Calculations on the etch step (*Si)2(*SiH)SiH + H2O2(g) → (*Si)2SiH(OH) + *SiH(OH) (H2O2 breaking the Si-Si dimer bond; biaxially strained by +2%) on (2×1) Si(100) with one hydrogen atom chemisorbed on each atom of the surface dimers (cell area 1.23 nm²) with HSE06-D3(BJ)//r2SCAN+rVV10 (remark: its k-points omit Γ, so the gap may be too wide) yield a calculated electronic band gap of the thin slab prior to the step, with surface states included of 2.08 eV, a highest occupied orbital energy of the initial slab on the absolute vacuum scale of -5.68 eV, an E_LUMO (slab, before reaction, vs. vacuum) of -3.60 eV, a calculated E_LUMO − E_HOMO of the reacted thin slab (surface states counted, any gas product removed) of 2.08 eV, an E_HOMO − E_vac of the slab (after the step, any gaseous product desorbed) of -5.58 eV and a vacuum-aligned lowest unoccupied level of the product slab, free of gaseous products of -3.51 eV.

With r2SCAN+rVV10, we obtain for the etch step (*N)2(*NH)SiH + HF(g) → (*N)2SiHF···*NH2 (HF adding across the Si-N back bond (to *NH)) on β-Si3N4(0001) with surface group densities of 6.0 nm⁻² for NH2 and 6.0 nm⁻² for NH (cell area 1.50 nm²) a calculated electronic band gap of the thin slab prior to the step, with surface states included of 3.80 eV, a calculated gap between the highest occupied and lowest unoccupied levels of the thin slab at the TS, including surface states of 4.11 eV and a calculated thin-slab band gap including surface states with the products adsorbed of 3.88 eV.

Calculations on the etch step (*O)3Ti(OH) + HF(g) + H2O(g) → (*O)3TiF + H2O(g) + H2O(g) (HF replacing OH, with H2O as the proton's relay; Ti in place of the reacting Si atom) on α-cristobalite SiO2(101) surface with 4.9 single silanols/nm² (cell area 1.63 nm²) with HSE06-D3(BJ)//r2SCAN+rVV10 (remark: the saddle covers only a later part of the step) yield a calculated gap between the highest occupied and lowest unoccupied levels of the thin slab at the TS, including surface states of 6.03 eV.

With HSE06-D3(BJ)//r2SCAN+rVV10, we obtain for the etch step (*Ge)2(*GeF)GeF + F2(g) → (*Ge)2GeF2 + *GeF2 (F2 breaking the Ge-Ge dimer bond) on (2×1) Ge(100) with one fluorine atom chemisorbed on each atom of the surface dimers (cell area 1.28 nm²) (remark: its k-points omit Γ, so the gap may be too wide) a calculated electronic band gap of the thin slab prior to the step, with surface states included of 1.74 eV, a highest occupied orbital energy of the initial slab on the absolute vacuum scale of -7.59 eV, an E_LUMO (slab, before reaction, vs. vacuum) of -5.85 eV, a calculated E_LUMO − E_HOMO of the reacted thin slab (surface states counted, any gas product removed) of 1.75 eV, an E_HOMO − E_vac of the slab (after the step, any gaseous product desorbed) of -7.61 eV and a vacuum-aligned lowest unoccupied level of the product slab, free of gaseous products of -5.86 eV.

Calculations on the etch step (*Ge)(*GeH)(*Si)Si(OH) + HF(g) → (*Ge)(*GeH)(*Si)SiF + H2O(g) (HF replacing OH) on Si0.5Ge0.5(100), with OH on each dimer's Si and H on its Ge, on alternate sides of the row (at the Si that starts bonded to O at 1.66, Si at 2.36, Ge at 2.40 and Ge at 2.47 Å, whose 1.66 Å bond breaks, 1.22 nm² cell) with r2SCAN+rVV10 (remark: its k-points omit Γ, so the gap may be too wide; one random arrangement of the alloy) yield a calculated electronic band gap of the thin slab prior to the step, with surface states included of 1.49 eV, a calculated gap between the highest occupied and lowest unoccupied levels of the thin slab at the TS, including surface states of 1.46 eV and a calculated E_LUMO − E_HOMO of the reacted thin slab (surface states counted, any gas product removed) of 1.49 eV.

Calculations on a neutral S atom on C's site in 4H-SiC(000-1) with an adlayer of H (cell area 0.98 nm²) with r2SCAN+rVV10 (remark: includes a rearrangement of the surface; its k-points omit Γ, so the gap may be too wide) yield a calculated gap of the thin slab with its surface states (with S in the third atomic layer) of 1.04 eV and a calculated gap of the thin slab with its surface states (with S in the fifth atomic layer) of 0.74 eV.

Calculations on the etch step *Al + *NH2 + HF(g) + NH3(g) → *Al-F + NH3(g) + NH3(g) (HF turning NH2 into NH3, with NH3 as the proton's relay) on AlN(0001), with NH2 on three in four of the top Al atoms and NH3 on the rest (1.00 nm² cell) with HSE06-D3(BJ)//r2SCAN+rVV10 (remark: one edge is a state of the slab's back; the polar slab has an unscreened field) yield a calculated electronic band gap of the thin slab prior to the step, with surface states included of 3.42 eV, a highest occupied orbital energy of the initial slab on the absolute vacuum scale of -5.89 eV, an E_LUMO (slab, before reaction, vs. vacuum) of -2.47 eV, a calculated E_LUMO − E_HOMO of the reacted thin slab (surface states counted, any gas product removed) of 3.26 eV, an E_HOMO − E_vac of the slab (after the step, any gaseous product desorbed) of -6.06 eV and a vacuum-aligned lowest unoccupied level of the product slab, free of gaseous products of -2.80 eV.